Computed values

DFT (r2SCAN) gives Sn2GeF6 (P-1, no. 2) a mean on-site interatomic force constant (IFC) for Sn of 159 N/m, a mean on-site interatomic force constant (IFC) for Ge of 223 N/m and a mean on-site interatomic force constant (IFC) for F of 83 N/m.